Calculated properties

PBEsol ΔSCF on r2SCAN+rVV10 geometries predicts that a surface Ta atom (bonded to 10 Ta, and to O and C of the adsorbate; 0.1 Å above the adsorbate-free surface's top heavy atom; one of 5 alike) beside the adsorbed product of the step W(CO)5* → W(CO)4* + CO* (earlier: W(CO)6 dissociates at its bond to CO) on pristine tantalum (110) substrate (adsorption density 0.81 nm⁻²) (remark: its lab check passed, but had no case like this; the product may have lower forms) has a Ta 4f7/2 core-level binding energy (CLBE, Fermi-level reference, aligned to one measured peak) of 22.24 eV and an E_B(Ta 4f7/2) − E_B(substrate Ta 4f7/2) of 0.67 eV.